Calculated properties

Within rVV10, CHN (I4mm) is found to have a ΔE_f of 0.2 eV/atom. Within rVV10, C2N2O6S2 (C2/c) is found to have a min. optical phonon freq. at Γ (imag. as negative) of 48.84 cm⁻¹. langasite-type La₃Ga₅SnO₁₄ (-3% (0001) biaxial strain, out-of-plane dimension fixed) was studied in r2SCAN meta-GGA, where its electron effective mass equals 0.42 m0. RbTaP2O8 (C2/m) was studied in HSE06+BSE, where its electron–hole binding energy of the lowest direct excitonic state equals 1.295 eV, its optical gap (lowest bright exciton) equals 4.169 eV and its real part of the complex refractive index at 589 nm with excitonic effects equals 1.787. Within optB86b-vdW, YLuCr₂O₈ (I-4m2) (ferromagnetic (001) planes stacked antiferromagnetically) is found to have a net spin moment of 0.0 Bohr magnetons per atom. Within v2-sregTM, Sr₅CaO₆ (C2/m) (remark: doubtful) is found to have an electron effective mass of 0.52 m0. Hg₇S₂Te₅ (R3m) was studied in PET-OMAD-S (machine-learned potential), where its volume equals 32 Å3/atom. Within MACE-MPA-0 (machine-learned potential), Zr₃NbMg₂C₂ (P-3m1) (P3m1 atomic arrangement with 0% mixed pairs) is found to have a Voigt–Reuss–Hill shear modulus of 24.36 GPa, a Hill-averaged Young's modulus of 65.88 GPa, a maximum phonon frequency at Γ (simulation cell) of 505.1 cm⁻¹, an energy relative to the P3m1 ordering with 17% unlike pairs of 5.174 meV/atom, a Poisson's ratio ν_H in the Hill approximation of 0.352 and an isotropic aggregate V_P of 4.613 km/s. PuRh2Si2 (I4/mmm) (+3% biaxial strain in the (100) plane, other dimensions held) was studied in HSE06 hybrid DFT (remark: not the ground state), where its net spin moment equals 1.1 Bohr magnetons per atom. TeF6 (Im-3m) (at 6 GPa) was studied in DD-r²SCANH, where its computed energy band gap equals 11.7 eV. Hg₂Mg₃S₄Se (R3m) (+4.5% shear deformation between [11-20] and [0001]) was studied in r2SCAN meta-GGA, where its electron effective mass equals 0.16 m0. Within WC, gamma-Ti3O5 (C2/c) (remark: doubtful: it includes the strain energy of another functional's geometry) is found to have a ΔE_f of -3.1 eV/atom. In experiments on Ti3O5 (C2/m), the formation enthalpy is -2459.4 kJ/mol (298 K). Within PBEsol+U, LiSmS2 (R-3m) is found to have a net spin moment of 1.3 Bohr magnetons per atom. MoW₆ (C2/m) was studied in r2SCAN meta-GGA, where its a-axis length equals 18.22 Å, its unit cell dimension b equals 4.481 Å, its c-axis length equals 2.747 Å, its crystallographic density D_x equals 17.85 g/cm³, its average nearest-neighbor distance equals 2.744 Å and its cell angle beta (conventional cell) equals 95.80 °. Within r2SCAN meta-GGA, MnIrNiAl (Pmmm) (remark: doubtful: it relaxed to a cell whose proportions differ from the given one's by over 8%) is found to have an electronic DOS in a window of about ±0.2 eV centered on the Fermi energy of 0.307 states/eV per atom, a mean carrier speed at the Fermi energy of 5.089 10⁵ m/s, a spin polarisation of the electronic states near the Fermi level of 25.82 %, a Voigt–Reuss–Hill shear modulus of 96.83 GPa, a Hill-averaged Young's modulus of 249.8 GPa and a maximum local spin moment of 3.801 Bohr magnetons. Within SevenNet-l3i5 (machine-learned potential), TiMnV₄Mo₂ (Pmmn) (under biaxial strain of -1.6% in the (001) plane) is found to have a volume of 14 Å3/atom. Pb₃Au₂Hg₂Sb₄ (P-3m1) (with the lattice vectors of Ca₃Au₂Hg₂Sb₄) was studied in r2SCAN meta-GGA, where its average nearest-neighbor distance equals 2.907 Å and its mean radius of the first coordination shell around the lead site equals 3.508 Å. Within PBEsol+DMFT, TiTe₂ (P6₃mc) is found to have a largest paramagnetic-state d-shell local moment at long times of 0.121 Bohr magnetons, a max. d-shell μ_inst of 1.543 Bohr magnetons and a m*/m_band of 1.155. Within r²SCAN+SOC, BaPd2Zn (Pmmn) (remark: doubtful: it includes the strain energy of another functional's geometry) is found to have a ΔE_f of -0.6 eV/atom. Within HSE06 hybrid DFT, Pd₃Ag₂Cu₂ (C2/m) is found to have a volume of 15 Å3/atom. Within SCAN, W2MoSe4Te2 (P3m1) (-0.75% biaxial strain in the (0001) plane) is found to have an orientationally averaged effective hole mass (harmonic average) of 0.621 m0. MnRhPt₆ (I4/mmm) was studied in SevenNet-l3i5 (machine-learned potential), where its volume equals 15 Å3/atom. Y₃Mn₂In₃ (P-62m) was studied in WC, where its computed energy band gap equals 0.0 eV. Co₂CuAl₄ (R-3m) was studied in DFT (PBEsol), where its ΔE_f equals -0.4 eV/atom.